Simulation summary

zinc-blende Si0.5Ge0.5
functional: PET-OMAD-S (machine-learned potential)
volume: 21.2 Å³/atom